Calculated properties

W guest atoms at the symmetric (20-21)[1-210] tilt boundary of hcp Ru, solute in place of Ru, solute density per area 4.18 nm⁻² by r²SCAN + Landauer transport (remark: this method missed its lab check on pure metals' clean boundaries; may not be converged) → segregation-induced change in GB specific resistance 0.091 fΩ m², specific resistance (resistance × area) 0.557 fΩ m², mean electron reflection probability 45.6 %, area-normalised Landauer conductance, G/A 0.8176 ×10¹⁵ S/m²
interstitial oxygen at an asymmetric grain boundary in bcc molybdenum (Σ23, 40.5°, (5 -14 3)∥(-5 -13 6)), site ranked 63 of 86 by stability with a machine-learned interatomic potential (1 = most stable), 0.66 solute atoms/nm² by LAK + Landauer transport (remark: the same calculation in r2SCAN missed its lab check on pure metals' clean boundaries; it moved off that site as it relaxed) → segregation-induced change in GB specific resistance 0.093 fΩ m², specific resistance (resistance × area) 1.07 fΩ m², electron reflection coefficient R (mean), (5 -14 3) side incidence 56.0 %, electron reflection coefficient R (mean), (-5 -13 6) side incidence 55.2 %, area-normalised Landauer conductance, G/A 0.5204 ×10¹⁵ S/m²
interstitial H atom at the asymmetric Σ75 interface joining (3 -4 0) and (2 -11 10) faces of fcc Cu grains, 52.2° misorientation, site ranked 18 of 151 by stability with a machine-learned interatomic potential (1 = most stable), 1.04 solute atoms/nm² by LAK + Landauer transport (remark: the same calculation in r2SCAN missed its lab check on pure metals' clean boundaries; may depend on the cell's size) → segregation-induced change in GB specific resistance 0.017 fΩ m², specific resistance (resistance × area) 0.219 fΩ m², mean electron reflection probability 20.3 %, area-normalised Landauer conductance, G/A 0.9293 ×10¹⁵ S/m²
Σ5 (310)[001] symmetric tilt GB in CsCl-type RuAl with Ni on Ru sites, GB solute coverage = 3.55 atoms nm⁻² by r²SCAN + Landauer transport (remark: this method missed its lab check on pure metals' clean boundaries; the solute hardly binds there; the solute's site lies off the boundary plane; may not be converged) → segregation-induced change in GB specific resistance 0.080 fΩ m², specific resistance (resistance × area) 2.48 fΩ m², mean electron reflection probability 76.4 %, area-normalised Landauer conductance, G/A 0.3085 ×10¹⁵ S/m²
interstitial B at the Σ7 (321)[-111] symmetric tilt grain boundary in CsCl-type NiAl, GB solute coverage = 1.09 atoms nm⁻² by PBEsol + Landauer transport (remark: the same calculation in r2SCAN missed its lab check on pure metals' clean boundaries; may not be converged) → segregation-induced change in GB specific resistance 0.051 fΩ m², specific resistance (resistance × area) 0.761 fΩ m², mean electron reflection probability 44.4 %, area-normalised Landauer conductance, G/A 0.5831 ×10¹⁵ S/m²
Ru at the Σ11 (113)[1-10] symmetric tilt grain boundary in fcc Ir, substituting for Ir, 1.17 solute atoms per nm² by PBEsol + Landauer transport (remark: the same calculation in r2SCAN missed its lab check on pure metals' clean boundaries; the solute hardly binds there; the solute's site lies off the boundary plane; may not be converged) → segregation-induced change in GB specific resistance 0.007 fΩ m², specific resistance (resistance × area) 0.286 fΩ m², mean electron reflection probability 37.0 %, area-normalised Landauer conductance, G/A 1.293 ×10¹⁵ S/m²